We ran r2SCAN ΔSCF on substitutional Ta on the W site in 2H-tungsten disulphide (space group P63/mmc) (2H polytype, at the measured lattice, charge -1, atom: S with 2 W at 2.41 Å and 1 Ta at 2.44 Å, 2.4 Å from the defect) (remark: such values missed their lab check, which had only other elements) and found that its S 2p XPS chemical shift relative to the defect-free host is -0.73 eV, its S 2p BE shift due to initial-state effects, relative to the perfect lattice is -0.76 eV and its core-hole screening component of the sulfur 2p XPS chemical shift vs. the defect-free crystal is 0.03 eV.
When a vacant Si site adjacent to substitutional S on the O site in α-quartz silicon dioxide (space group P3221) (charge -2, atom: S with 1 O at 1.71 Å and 1 Si at 2.13 Å, part of the defect) is calculated with PBEsol ΔSCF on r2SCAN geometries (remark: such values missed their lab check, which had only other elements), the S 2p binding energy minus that of sulfur substituting for oxygen in charge state 0 is -0.96 eV.